Calculated properties

We ran HSE06 on a nearest-neighbor N$_{\mathrm{i}}$–Sn$_{\mathrm{Hf}}$ pair in monoclinic hafnium(IV) oxide (space group P2$_1$/c, No. 14) (charge 0, spin 1/2, about C1 symmetry, nucleus: O with 1 N at 1.32 Å and 2 Hf at 2.15 to 2.48 Å, part of the defect, 1.32 Å from the atom with the most spin) and found that its isotropic hyperfine parameter a for ¹⁷O is -36.1 MHz, its A$_{dip}$(¹⁷O) (A∥ = A$_{iso}$ + 2A_dip) is -64.8 MHz, its ¹⁷O quadrupolar coupling constant C$_Q$ is -9.90 MHz, its electric field gradient asymmetry parameter is 0.76, its site spin magnetisation (Voronoi-cell integration) is 0.361 electrons and its s-projected spin magnetization within the atom's PAW sphere is 0.006 electrons.